Calculated properties

| compound | symmetry | case | theory | cell parameter a [Å] | b lattice parameter [Å] | cell parameter along the c axis [Å] | volumetric mass density [g/cm^3] | mean nearest-neighbor separation [Å] | smallest first-neighbour distance of germanium [Å] |
|---|---|---|---|---|---|---|---|---|---|
| GeSi<sub>3</sub>C<sub>3</sub>Sn | Pm | biaxially strained by -0.8% in the (010) plane | LDA | 5.586 | 3.323 | 5.808 | 4.800 | 1.959 | 2.261 |